Calculated properties

We ran BLYP on NiCu in P-6m2 (remark: doubtful) and found that its electronic density of states near the Fermi level (within about 0.2 eV) is 0.828 states/eV per atom, its near-E_F spin polarization is -20.54 % and its maximum site-projected spin moment is 0.157 μ_B.
When titanium monosilicide (TiSi) in No. 65 (uniaxial [100] strain of +2%, laterally clamped) is calculated with DFT (PBE), the mean nearest-neighbour distance is 2.667 Å, the minimum distance from Ti to its nearest neighbors is 2.667 Å and the maximum first-shell Ti–neighbour separation r_max is 2.832 Å.
When ZrMoC2 in No. 123 ((001) plane strained biaxially by -1.5%) is calculated with DFT-LDA, the electronic density of states near the Fermi level (within about 0.2 eV) is 0.424 states/eV per atom and the mean Fermi velocity ⟨v_F⟩ is 6.218 10⁵ m/s.
We ran r2SCAN meta-GGA on CaZrPd4P4 in C2/m (+1% biaxial strain in the (100) plane, other dimensions held) and found that its electronic density of states near the Fermi level (within about 0.2 eV) is 0.313 states/eV per atom, its strain energy is 2.724 meV per atom and its average in-plane stress (tensile positive) is 2.716 GPa.
When Sm4MnCd in F-43m is calculated with DFT (PBE), the cell length a is 13.88 Å.
We ran DFT (PBEsol) on AgMoO3 in Pm-3m and found that its mass per unit volume is 7.181 g/cm^3, its mean nearest-neighbour distance is 2.099 Å, its cell length a is 3.876 Å and its avg. NN distance at the Mo site (6 neighbors) is 1.938 Å.
When silver niobate (AgNbO3) in No. 227 is calculated with HSE06 hybrid DFT, the calculated E_gap is 2.41 eV. When AgNbO3 (phase not stated) is measured, the band gap is 2.8 eV (approximate).
We ran DFT (PBE) on WVSi2 in No. 25 and found that its electronic density of states near the Fermi level (within about 0.2 eV) is 0.634 states/eV per atom.